DFT results

HSE06 (relaxed in HSE06) predicts that absorbed moisture (a single H2O, molecular or as two -OH groups) in amorphous indium-gallium-zinc oxide with a metal atom ratio of 1:3:2 (at a site beside a void where it rests at charge 0 as two hydroxyls, with O bonded to Ga at 1.86 Å, Zn at 1.94 Å, and O bonded to Ga at 1.87 Å, Fermi level at the conduction band minimum, against water vapour) (remark: a learned potential made the glass; not checked against measurements, and a related check on crystals missed; without dispersion; one site in one model) has a defect formation energy, q = 0 of -0.87 eV.
RPBE//rev-vdW-DF2 predicts that AlCpI adsorbed on Al/Rh-terminated RhAl(110) (remark: the same calculation in rev-vdW-DF2 missed its lab check; some starts fell apart, so it may be short-lived) has a formation energy ΔEf with respect to solid aluminum and gaseous CH4, HI and H2 of 4.36 eV.
optB88-vdW//rev-vdW-DF2 gives the Ru(CH2C(CH)CH2)(CO)3 surface species on the Al-terminated (100) facet of RuAl (remark: the same calculation in rev-vdW-DF2 missed its lab check) a formation energy ΔEf with respect to solid ruthenium and gaseous CH4, H2O and H2 of 7.18 eV.
HSE06 gives one added water molecule (whole or as two hydroxyls) in amorphous In-Ga-Zn oxide (In:Ga:Zn = 1:2:1) (at a site beside a void where it rests at charge 0 as two hydroxyls, with O bonded to Ga at 1.92 Å, Ga at 2.03 Å, and O bonded to Ga at 1.92 Å, Ga at 2.03 Å, Fermi level at the conduction band minimum, against water vapour) (remark: a learned potential made the glass; not checked against measurements, and a related check on crystals missed; without dispersion; one site in one model; includes a lasting rearrangement of the glass) a defect formation energy, q = 0 of -0.90 eV.
rev-vdW-DF2 gives Ni(CH3)Cl adsorbed on Al/Ni-terminated NiAl(110) (remark: this method missed its lab check) a formation energy ΔEf with respect to solid nickel and gaseous CH4, HCl and H2 of -0.06 eV.
optB88-vdW//rev-vdW-DF2 gives Rh(211) with adsorbed C2 (remark: the same calculation in rev-vdW-DF2 missed its lab check) a formation energy ΔEf with respect to gaseous CH4 and H2 of 2.57 eV.
HISS gives the O-site F dopant in amorphous InGaZnO (In/Ga/Zn = 3/2/1) (O site coordinated by one Ga (1.91 Å), two In (2.17, 2.21 Å) and one Zn (2.24 Å) in the pristine host, Fermi level at CBM, relative to ½F2 and ½O2) (remark: a learned potential made the glass; not checked against measurements; one site in one model) a defect formation energy, q = +1 of -0.71 eV and a defect formation energy, q = -1 of 0.65 eV.
rev-vdW-DF2 gives CHCC adsorbed on the Co/Si-terminated CoSi2(110) surface (remark: this method missed its lab check) a formation energy ΔEf with respect to gaseous CH4 and H2 of 4.37 eV.
DD-PBE0 gives Cl interstitial in 1:4:1 (In:Ga:Zn) amorphous In-Ga-Zn oxide (where the charge -1 state is a chloride ion with Cl bound to one Zn at 2.33 Å and one In at 2.71 Å, Fermi energy at the conduction band edge, relative to half a Cl2 molecule) (remark: a learned potential made the glass; not checked against measurements; one site in one model) a defect formation energy, q = -1 of -1.62 eV.
optB88-vdW//rev-vdW-DF2 predicts that CH adsorbed on CH-covered Ir(111) (initial coverage 5.8 per nm²) (1.03 nm² of surface per periodic cell) (remark: the same calculation in rev-vdW-DF2 missed its lab check on clean surfaces) has a formation energy ΔEf with respect to gaseous CH4 and H2 of 0.88 eV and a shift in adsorption energy vs. the clean surface (positive if weaker) of 0.39 eV.
HSE06 predicts that H_i near the SiO2/Si(001) interface in model 3 (0.5 Å into the amorphous SiO2 from interface 1, bonded to 1 Si at charge +1, bonded to 1 Si at charge -1, Fermi level at the VBM of Si, against H2 molecules) (remark: one site in one model; not checked against measurements) has a formation energy (q = +1) of -0.43 eV and a formation energy (q = -1) of 2.16 eV.
HSE06 predicts that interstitial hydrogen close to the interface of o-Hf0.5Zr0.5O2(100) with amorphous SiO2 (2.8 Å into the amorphous SiO2 from interface 2, bonded to 1 O at charge +1, bonded to 1 Si + 1 Zr at charge -1, Fermi level at the VBM of orthorhombic Hf0.5Zr0.5O2, against H2 molecules) (remark: one site in one model; not checked against measurements) has a formation energy (q = 0) of 2.27 eV.
DD-PBE0 gives a single F-for-O substitution in an amorphous InGaZnO4 model obtained by cooling at 270 K ps⁻¹ (site-averaged, EF at the CBM, relative to ½F2 and ½O2) (remark: a learned potential made the glass; not checked against measurements; some of its traps are shallow in r2SCAN, and may ionise in a larger cell) a defect formation energy, q = -1 of 0.07 eV.
r2SCAN+rVV10//rev-vdW-DF2 gives Al(C2H5)2 adsorbed on the Al/Ir-terminated IrAl(110) surface (remark: the same calculation in rev-vdW-DF2 missed its lab check) a ΔEf (vs. Al(s), CH4(g), H2(g)) of 0.84 eV.
rev-vdW-DF2 gives Si(CH3)2(N(C(CH3)(NCH(CH3)2))(CH(CH3)2)) adsorbed on Cu(111) (remark: this method missed its lab check) a formation energy relative to CH4(g), NH3(g), SiH4(g) and H2(g) of 5.83 eV.
RPBE//rev-vdW-DF2 gives cyclo[CCHCHCHCH] adsorbed on Al/Sc-terminated Al3Sc(111) precovered with 13.8 Al per nm² (1.16 nm² cell) (remark: the same calculation in rev-vdW-DF2 missed its lab check on clean surfaces) a formation energy ΔEf with respect to gaseous CH4 and H2 of 6.96 eV and a shift in adsorption energy vs. the clean surface (positive if weaker) of 0.51 eV.
RPBE//rev-vdW-DF2 gives atomic H adsorbed on Si-terminated tetragonal MoSi2(112) precovered with 9.7 H per nm² (1.24 nm² of surface per periodic cell) (remark: the same calculation in rev-vdW-DF2 missed its lab check on clean surfaces; the surface itself rearranges) a formation energy w.r.t. H2 gas of 0.16 eV and a shift in adsorption energy vs. the clean surface (positive if weaker) of 0.63 eV.
optB88-vdW//rev-vdW-DF2 gives Ru(10-15) with adsorbed CH3C(CH3)CH3 (remark: the same calculation in rev-vdW-DF2 missed its lab check) a formation energy ΔEf with respect to gaseous CH4 and H2 of 1.58 eV.
HSE06 gives O interstitial in 3:1:1 (In:Ga:Zn) amorphous In-Ga-Zn oxide (at a site where it rests at charge 0 as a peroxide ion, with O bonded to In at 2.23 Å, In at 2.26 Å, and O bonded to In at 2.08 Å, Ga at 2.14 Å, Fermi level at the conduction band minimum, against ½O2) (remark: a learned potential made the glass; not checked against measurements, and a related check on crystals missed; a single hole may be bound too weakly; one site in one model) a defect formation energy, q = -1 of 0.84 eV.
r2SCAN+rVV10//rev-vdW-DF2 predicts that Mo(110) with adsorbed MoO(C2H4)Cl3 (remark: the same calculation in rev-vdW-DF2 missed its lab check; some starts fell apart, so it may be short-lived) has a formation energy w.r.t. Mo(s) + CH4(g) + HCl(g) + H2O(g) + H2(g) of -4.74 eV.
HSE06 (relaxed in HSE06) gives N on O's site in amorphous Ga-Zn oxide (Ga:Zn = 1:5) (at an O site originally bonded to Zn at 1.93 Å, Zn at 1.95 Å, Zn at 1.95 Å, Zn at 2.02 Å, Fermi level at the conduction band minimum, against ½N2 and ½O2) (remark: a learned potential made the glass; not checked against measurements, and a related check on crystals missed; one site in one model) a defect formation energy, q = +1 of 6.20 eV, a defect formation energy, q = 0 of 4.72 eV and a defect formation energy, q = -1 of 3.56 eV.
rev-vdW-DF2 predicts that adsorbed CH2CCHCCH2 on Sc–Si-terminated ScSi(010) (lattice constants ordered c < a < b) (remark: this method missed its lab check) has a formation energy ΔEf with respect to gaseous CH4 and H2 of 5.25 eV.
DD-PBE0 predicts that an O vacancy filled by one H in amorphous Ga2O3 (site-averaged, EF at the CBM, relative to ½O2 and ½H2) (remark: a learned potential made the glass; not checked against measurements) has a defect formation energy, q = +1 of 4.85 eV and a defect formation energy, q = -1 of 3.88 eV.
HSE06 gives F interstitial in 2:1:2 (In:Ga:Zn) amorphous In-Ga-Zn oxide (fluoride site at q = -1, bond lengths F–Ga 1.95 Å, F–Zn 1.95 and 2.25 Å, Fermi level at the CBM, relative to ½F2) (remark: a learned potential made the glass; not checked against measurements; one site in one model; includes a lasting rearrangement of the glass) a defect formation energy, q = -1 of -2.53 eV.